Simulation summary

| formula | space group | case | functional | remark | result |
|---|---|---|---|---|---|
| ordered ZnTe0.75Se0.25 | P-43m | - | PBEsol+D3(BJ) | - | direction-averaged hole mass mh (harmonic mean) 0.197 mₑ; GH 22.44 GPa; Young's modulus (Voigt–Reuss–Hill average) 59.29 GPa; elastic tensor component C11 74.13 GPa; elastic tensor component C12 45.68 GPa; elastic tensor component C44 30.47 GPa |
| magnesium cadmium zinc oxide (Mg2CdZn3O6) | C2 | - | DFT (PBE) | - | direction-averaged hole mass mh (harmonic mean) 0.660 mₑ; energy relative to the composition-weighted average of MgZnO2 and CdZnO2 in their P-4m2 forms 3.370 meV per atom |
| GeLi2SSe2 | Cc | - | AM05 | doubtful | direction-averaged hole mass mh (harmonic mean) 1.381 mₑ |
| ordered Hf0.5Ti0.5Cl4 | P2 | - | r²SCAN+rVV10 | doubtful | direction-averaged hole mass mh (harmonic mean) 1.842 mₑ |
| Bi3SbSeTe5 | Cm | sheet, 3 layers | r²SCAN+D3(BJ) | - | direction-averaged hole mass mh (harmonic mean) 0.303 mₑ |
| hafnium nitride (Hf3N4) | Fd-3m | - | BLYP | - | direction-averaged hole mass mh (harmonic mean) 0.656 mₑ |
| BrPTi | P3m1 | - | r²SCAN+D3(BJ) | - | direction-averaged hole mass mh (harmonic mean) 0.949 mₑ |
| ordered Al2.5Ga0.5N2P | P31m | - | DFT (PBEsol) | - | direction-averaged hole mass mh (harmonic mean) 0.589 mₑ; GH 74.07 GPa; Young's modulus (Voigt–Reuss–Hill average) 188.7 GPa; elastic tensor component C11 245.4 GPa; elastic tensor component C12 93.42 GPa; elastic tensor component C13 76.35 GPa |
| ordered InTe0.5Se0.25S0.25 | Pm | - | PBE+D3(BJ) | - | direction-averaged hole mass mh (harmonic mean) 0.134 mₑ; GH 12.96 GPa; Young's modulus (Voigt–Reuss–Hill average) 33.13 GPa; maximum phonon frequency at Γ (simulation cell) 263.3 cm-1; energy relative to the composition-weighted average of In4Se3S and In4Te3S in their Pm forms -0.860 meV per atom; Poisson's ratio (Hill) 0.279 |
| MoSeTe | Cm | 2D slab, 2 layers | r²SCAN+rVV10 | doubtful | direction-averaged hole mass mh (harmonic mean) 0.754 mₑ |
| Cs3KAg2SbBi | Pm | - | DFT (PBE) | - | direction-averaged hole mass mh (harmonic mean) 1.803 mₑ; energy relative to the composition-weighted average of K4Ag2SbBi and Cs4Ag2SbBi in their Amm2 forms 8.465 meV per atom |
| copper silver bromide (Cu3AgBr4) | P-43m | - | vdW-DF-cx | - | direction-averaged hole mass mh (harmonic mean) 0.605 mₑ; maximum phonon frequency at Γ (simulation cell) 169.1 cm-1; energy relative to the composition-weighted average of AgBr and CuBr in their F-43m forms 7.234 meV per atom |
| magnesium cadmium zinc oxide (MgCd3Zn2O6) | P3m1 | - | PBE+D3(BJ) | doubtful | direction-averaged hole mass mh (harmonic mean) 1.059 mₑ |
| NaSbSeTe | P2/m | - | DFT (PBEsol) | doubtful | direction-averaged hole mass mh (harmonic mean) 0.539 mₑ |
| tin bismuth niobium oxide (Sn2BiNbO6) | R3 | 2D slab, 1 layer | MS2 | - | direction-averaged hole mass mh (harmonic mean) 2.134 mₑ |
| zinc scandium gallium oxide (Zn2ScGa3O8) | R-3m | - | r²SCAN+D3(BJ) | - | direction-averaged hole mass mh (harmonic mean) 1.484 mₑ; GH 81.42 GPa; Young's modulus (Voigt–Reuss–Hill average) 213.7 GPa; maximum phonon frequency at Γ (simulation cell) 695.1 cm-1; energy relative to the composition-weighted average of ZnGa2O4 and ZnSc2O4 in their Fd-3m forms 25.72 meV per atom; Poisson's ratio (Hill) 0.312 |
| ordered BiSbSe1.5Te0.5S | Pm | - | PBE+D3(BJ) | doubtful: the gap is so narrow that the bands may be inverted | direction-averaged hole mass mh (harmonic mean) 0.327 mₑ |
| W2MoS5Se | Cm | - | r²SCAN+D3(BJ) | - | direction-averaged hole mass mh (harmonic mean) 0.701 mₑ |
| MoO3-II | P21/m | sheet, 1 layer | rev-vdW-DF2 | - | direction-averaged hole mass mh (harmonic mean) 1.201 mₑ |
| 2H-Te2W | P63/mmc | 2D slab, 2 layers | PBE+SOC | - | direction-averaged hole mass mh (harmonic mean) 0.313 mₑ |
| Sn2GeSi9 | Cm | - | WC | doubtful: the gap is so narrow that the bands may be inverted | direction-averaged hole mass mh (harmonic mean) 0.167 mₑ |
| N2SiZn | R-3m | - | rev-vdW-DF2 | - | direction-averaged hole mass mh (harmonic mean) 0.684 mₑ |
| 2H-WSSe | P63mc | - | PBE+D3(BJ) | - | direction-averaged hole mass mh (harmonic mean) 0.712 mₑ |
| In6Se5S | Cm | - | vdW-DF-cx | - | direction-averaged hole mass mh (harmonic mean) 0.151 mₑ |